We ran DFT (r2SCAN) on orthorhombic WNi3Rh4 (Pmma, no. 51) and found that its magnetisation μ0M is 0.30 T and its spin polarization P at the Fermi energy is -40 %.
We ran r2SCAN+rVV10 on Sr8Ag2P (C2/m) and found that its magnetisation μ0M is 0.021 T and its spin polarization P at the Fermi energy is -19 %.
We ran DFT (r2SCAN) on monoclinic TlPuVO6 (C2, no. 5) and found that its magnetisation μ0M is 0.14 T.
When monoclinic Li2MnV2S6 (C2/m, no. 12) is calculated with DFT (r2SCAN), the magnetisation μ0M is 0.43 T and the spin polarization P at the Fermi energy is 100 %.
We ran DFT (r2SCAN) on cubic Ba2PdAmO6 (Fm-3m, no. 225) and found that its magnetisation μ0M is 0.40 T and its spin polarization P at the Fermi energy is 100 %.
We ran DFT (r2SCAN) on La5Sn2Ge (Pbam) and found that its magnetisation μ0M is 0.12 T and its spin polarization P at the Fermi energy is 45 %.
When tetragonal La2Y2Sn2O (I4/mmm, no. 139) is calculated with DFT (r2SCAN), the magnetisation μ0M is 0.11 T and the spin polarization P at the Fermi energy is 38 %.
When trigonal CsNpSeS (P-3m1, no. 164) is calculated with r2SCAN+rVV10, the magnetisation μ0M is 0.36 T.
We ran DFT (r2SCAN) on rhombohedral La2Y (R-3m, no. 166) and found that its magnetisation μ0M is 0.11 T and its spin polarization P at the Fermi energy is 10 %.
When CuH8C10O4F6 (P-1) is calculated with r2SCAN+rVV10, the magnetisation μ0M is 0.040 T.
When BaAgF6 (R-3m) is calculated with DFT (r2SCAN), the magnetisation μ0M is 0.095 T and the spin polarization P at the Fermi energy is 100 %.
When orthorhombic Yb2Os2O7 (Imma, no. 74) is calculated with DFT (r2SCAN), the magnetisation μ0M is 0.18 T and the spin polarization P at the Fermi energy is -100 %.
We ran r2SCAN+rVV10 on trigonal NaTlNbCl6 (P-31c, no. 163) and found that its magnetisation μ0M is 0.045 T.
We ran DFT (r2SCAN) on orthorhombic Ti3Pd2Al3 (Immm, no. 71) and found that its magnetisation μ0M is 0.19 T and its spin polarization P at the Fermi energy is 2 %.
We ran DFT (r2SCAN) on orthorhombic Co3Ni (Cmmm, no. 65) and found that its magnetisation μ0M is 1.70 T and its spin polarization P at the Fermi energy is -70 %.
When KYbFeO3 (Cmcm) is calculated with r2SCAN+U, the magnetisation μ0M is 0.35 T.